PET-OMAD-S (machine-learned potential) gives a trigonal ordered Mg$_{0.5}$Zn$_{0.5}$O(11$\bar{2}$0) slab [#156] (8.2 Å thick film) a surface energy per unit area of 1.25 J m-2.
DFT-r2SCAN predicts that an omega-Zr(0001) slab (8.4 Å thick film) (remark: doubtful: it includes the strain energy of another functional's geometry) has a surface energy per unit area of 2.17 J m-2. Experiment gives Zr (α (hcp), P63/mmc) a mean surface energy of 1.9 J/m².
DFT-PBEsol predicts that a rhombohedral InCu$_3$O$_2$(0001) slab [#166] (6.5 Å thick film) has a surface energy per unit area of 0.12 J m-2.
DFT-r2SCAN predicts that a cubic AuIn$_2$(111) slab [#225] (7.5 Å thick film) (remark: doubtful: it includes the strain energy of another functional's geometry) has a surface energy per unit area of 0.62 J m-2.